formula & symmetry & case & functional & result \\
\hline
MgAuZnGa & R3m & 197Au Mössbauer spectrum & r2SCAN meta-GGA & gold quadrupole splitting Δ 2.13 mm/s; V_zz(Au) 20.1 ×10²¹ V/m²; gold electric field gradient (EFG) asymmetry parameter 0.00 \\
rhombohedral Ba3Nb2O8(0001)/rhombohedral Al4C3(0001) interface & - & - & r2SCAN+rVV10 with HSE06 band edges & VBO (Ba3Nb2O8 relative to Al4C3) -3.47 eV; CBO (Ba3Nb2O8 relative to Al4C3) 0.58 eV \\
Cs5Re2N6 & C2/c & - & r2SCAN+rVV10 & magnetization M 0.00 μB per atom \\
Ca2MnIr2 & C2/c & - & r2SCAN meta-GGA & V_zz(Ir) -20.8 ×10²¹ V/m²; iridium electric field gradient (EFG) asymmetry parameter 0.43; Ir quadrupolar coupling magnitude 411 MHz; maximum iridium nuclear quadrupole resonance (NQR) frequency 212 MHz \\
In2HfS3 & P21/m & holes & HSE06 + SOC & S (900 K, doping 1e+19 cm⁻³) -4 uV/K \\
Cu2HgGeSe2S2 & Fmm2 & - & r2SCAN meta-GGA & r.m.s. amplitude of vibration of copper parallel to the a axis at 298 K 0.138 Å; root-mean-square displacement of copper atoms along b at 298 K 0.126 Å; root-mean-square displacement of copper along the c axis at 298 K 0.141 Å; r.m.s. amplitude of vibration of mercury parallel to the a axis at 298 K 0.162 Å; root-mean-square displacement of mercury atoms along b at 298 K 0.135 Å; root-mean-square displacement of mercury along the c axis at 298 K 0.154 Å \\
CdC6O4Cl2·3H2O & C2/c & - & HSE06 + SOC & thermoelectric power of the undoped crystal at 900 K with density-of-states scattering 596 uV/K \\
Ca2RhAuN & P4/mmm & 197Au Mössbauer spectrum & r2SCAN meta-GGA & gold quadrupole splitting Δ -0.30 mm/s; V_zz(Au) -2.82 ×10²¹ V/m²; gold electric field gradient (EFG) asymmetry parameter 0.00 \\
BaCoN3 & C2/m & absolute temperature 300 K & r2SCAN meta-GGA & phonon thermal conductivity (κ_ph) 1.9 W/m·K; κ_L (isotopically pure) 1.9 W/m·K; κ_L at 100 nm grain size 1.4 W/m·K; lattice thermal diffusivity 1.1 mm²/s; heat-capacity-weighted anharmonic phonon linewidth as a percentage of frequency 3.3 \\
PbI2/W0.25Mo0.75S2 van der Waals heterostructure & - & - & HSE06 with a spin-orbit shift & calculated E_g(W0.25Mo0.75S2) 2.064 eV; calculated E_g(PbI2) 2.450 eV \\
LiTaO3 (lithium tantalate) & Pnma & V_Ta center, at the chemical potential limit most favorable to the defect & r2SCAN with HSE06 band edges & defect formation enthalpy with the Fermi energy at midgap 4.45 eV \\
La3Ir2Ge4 & C2/m & 193Ir Mössbauer spectrum & r2SCAN meta-GGA & iridium quadrupole splitting Δ 5.26 mm/s; V_zz(Ir) 33.8 ×10²¹ V/m²; iridium electric field gradient (EFG) asymmetry parameter 0.23 \\